DFT results

| crystal | symmetry | method | elastic modulus C44 [GPa] |
|---|---|---|---|
| ZrTaN2 | P-6m2, no. 187 | PET-MAD-S 1.6 (machine-learned potential) | 176.4 |